Simulation summary

Task: estimate the r2SCAN+rVV10 with HSE06 band edges result for Li incorporated on the Be sublattice in SnBeAg$_{2}$Se$_{4}$ (I$\bar{4}$2m).
Answer: charge-state transition level (0/−) referenced to the VBM 0.13 eV and charge-state transition level (0/−) under the CBM 0.59 eV

Task: estimate the r2SCAN result for a (110) slab of pyrite-type platinum diarsenide (outermost layer As, subsurface Pt$_{2}$As$_{2}$).
Answer: energy of occupied surface states above the valence band maximum 0.13 eV and average surface stress (f$_{xx}$ + f$_{yy}$)/2 (positive in tension) 0.7 N/m

Q: What does r2SCAN give for a (010) slab of Zn$_{7}$MgO$_{8}$ (Cm) (outermost layer MgZn$_{3}$O$_{4}$, subsurface Zn$_{4}$O$_{4}$, from the bulk band edges)?
A: The ionization potential (IP) is 5.91 eV.

Task: estimate the r2SCAN+rVV10 result for a (100) slab of Rb$_{5}$GeP$_{3}$ (Pnma) (outermost layer Rb, subsurface Rb) (remark: The ionisation energy lies outside the usual range, so it may be wrong).
Answer: surface energy 0.35 J m⁻²

Q: What does r2SCAN give for a (103) slab of Co$_{2}$SrGe$_{2}$ (I4/mmm) (outermost layer Co, subsurface Ge)?
A: The site-projected magnetic moment of the outermost Co atoms is 1.72 μB.

Task: estimate the r2SCAN result for a pair made of a Zn vacancy defect and Ag incorporated on the Zn sublattice in zinc-blende ZnS (F$\bar{4}$3m) (remark: Ag_Zn–v_Zn(+1) can rearrange into a lower defect; the host may rearrange around Ag_Zn–v_Zn(+1); the host may rearrange around Ag_Zn–v_Zn(0); Ag_Zn–v_Zn can rearrange into a lower defect).
Answer: charge-state transition level (+/0) referenced to the VBM -0.04 eV

Q: What does r2SCAN+rVV10 with HSE06 band edges give for W incorporated on the B sublattice in hexagonal boron nitride?
A: The number of unpaired electrons in the +2 charge state is 1, the number of unpaired electrons in the +1 charge state is 2, the number of unpaired electrons in the 0 charge state is 1, the number of unpaired electrons in the -1 charge state is 0.00 and the number of unpaired electrons in the -2 charge state is 1.

Task: estimate the r2SCAN result for a (110) slab of silver copper sulfide (AgCuS) (Pnma) (outermost layer Ag, subsurface Cu$_{2}$S$_{2}$).
Answer: outward shift δz of outer Ag atoms with respect to mid-slab -0.50 Å